| Crystal | System | Method | Remark | Result |
|---|---|---|---|---|
| H-covered Si(100)-p(2×1) with all dimers doubly occupied (one H per dimer Si) | Si atom (in Cl5Si2; bonded to 2 Cl and Si, and to Si of the surface) of the adsorbed product of the step Si-H* + Si2Cl6 → Si-Si(SiCl3)Cl2* + HCl (SiCl3 = trichlorosilyl), adsorbed at a surface density of 0.85 × 10¹⁴ per cm² | PBEsol ΔSCF on r2SCAN+rVV10 geometries | its lab check passed, but had no case like this; the product may have lower forms | Si 2p3/2 binding energy (referenced to the vacuum level of the adsorbate-free surface, calibrated to one measured line) 106.21 eV; Si 2p3/2 binding energy shift relative to the substrate peak 2.22 eV |
| adsorbate-free CoSi2(111) cut to expose an intact Si-Co-Si sandwich layer | surface Si atom (bonded to 3 Co and 2 Si, and to N of the adsorbate; level with the adsorbate-free surface's top heavy atom; one of 2 alike) beside intact adsorbed SiH2(NMe2)2, adsorbed at a surface density of 0.91 × 10¹⁴ per cm² | PBEsol ΔSCF on r2SCAN+rVV10 geometries | its lab check passed, but had no case like this; partly dissociated, with a bond stretched by over 18% | Si 2p3/2 XPS peak position on a Fermi-referenced binding-energy scale calibrated with one measured line 99.63 eV; Si 2p3/2 binding energy shift relative to the substrate peak 0.05 eV |
| pristine (010) facet of Pnma NiSi (smallest lattice constant b) | surface Si atom (bonded to 4 Ni and Si, and to Cl of the adsorbate; 0.1 Å above the adsorbate-free surface's top heavy atom; one of 3 alike) beside reacted InCl3 (split into In (on Ni) and 3 × Cl (on Si)), adsorbed at a surface density of 0.89 × 10¹⁴ per cm² | r2SCAN ΔSCF on r2SCAN+rVV10 geometries | its lab check passed, but had no case like this; the thin slab distorts; the surface is metastable, as it has a lower form; other products may be lower | Si 2p3/2 XPS peak position on a Fermi-referenced binding-energy scale calibrated with one measured line 99.93 eV; Si 2p3/2 binding energy shift relative to the substrate peak 0.37 eV; Si 2p3/2 initial-state shift vs. the substrate line 0.27 eV; Si 2p3/2 core-level shift from the substrate line (final-state part only) 0.10 eV |
| α-cristobalite SiO2(101) surface with 4.9 single silanol groups per nm² | surface Si atom (bonded to 3 O, and to C of the adsorbate; 1.7 Å below the adsorbate-free surface's top heavy atom) beside reacted C2F4 (turned into C2HF4O (with OH from the slab, on Si)), adsorbed at a surface density of 0.61 × 10¹⁴ per cm² | r2SCAN ΔSCF on r2SCAN+rVV10 geometries | its lab check passed, but had no case like this; other products may be lower | Si 2p3/2 binding energy (referenced to the vacuum level of the adsorbate-free surface, calibrated to one measured line) 108.42 eV; Si 2p3/2 binding energy shift relative to the substrate peak -0.22 eV; Si 2p3/2 initial-state shift vs. the substrate line -0.04 eV; Si 2p3/2 core-level shift from the substrate line (final-state part only) -0.18 eV |
| pristine Mo(110) | Si atom (in SiH2; bonded to 2 H, and to 4 Mo of the surface) of the adsorbed product of the step SiH3* → SiH2* + H* (earlier: SiH4 dissociates at its bond to H), adsorbed at a surface density of 0.89 × 10¹⁴ per cm² | PBEsol ΔSCF on r2SCAN+rVV10 geometries | its lab check passed, but had no case like this; the product may have lower forms | Si 2p3/2 XPS peak position on a Fermi-referenced binding-energy scale calibrated with one measured line 99.29 eV |
| amorphous Al2O3 with a surface OH density of 7.2 nm⁻² | Si atom (bonded to 4 Cl, and to O of the surface) of intact adsorbed SiCl4, adsorbed at a surface density of 0.90 × 10¹⁴ per cm² | HSE06 ΔSCF on r2SCAN+rVV10 geometries | its lab check passed, but had no case like this; one small patch, and a learned potential made the glass; the surface is metastable, as it has a lower form; a bond of the surface opens | Si 2p3/2 binding energy (referenced to the vacuum level of the adsorbate-free surface, calibrated to one measured line) 108.75 eV |
| Si0.5Ge0.5(100) passivated with OH on the Si end and H on the Ge end of every dimer, switching sides from one dimer to the next in the row | Si atom (in C3H9Si; bonded to 3 C, and to O of the surface) of the adsorbed product of the step O-H* + SiMe3(NMe2) → O-SiMe3* + HNMe2, adsorbed at a surface density of 0.82 × 10¹⁴ per cm² | r2SCAN ΔSCF on r2SCAN+rVV10 geometries | its lab check passed, but had no case like this; one random arrangement of the alloy; the product may have lower forms | Si 2p3/2 binding energy (referenced to the vacuum level of the adsorbate-free surface, calibrated to one measured line) 105.51 eV; Si 2p3/2 binding energy shift relative to the substrate peak 1.88 eV; Si 2p3/2 initial-state shift vs. the substrate line 0.02 eV; Si 2p3/2 core-level shift from the substrate line (final-state part only) 1.86 eV |
| amorphous Si3N4 bearing 4.3 NH2 groups and 4.3 NH groups per square nanometer | surface Si atom (bonded to 4 N; 3.5 Å below the adsorbate-free surface's top heavy atom) beside reacted HfBr4 (split into Br3Hf (on N) and Br (on Si)), adsorbed at a surface density of 0.86 × 10¹⁴ per cm² | HSE06 ΔSCF on r2SCAN+rVV10 geometries | its lab check passed, but had no case like this; one small patch, and a learned potential made the glass; the surface is metastable, as it has a lower form; other products may be lower | Si 2p3/2 binding energy (referenced to the vacuum level of the adsorbate-free surface, calibrated to one measured line) 105.36 eV; Si 2p3/2 binding energy shift relative to the substrate peak 0.09 eV |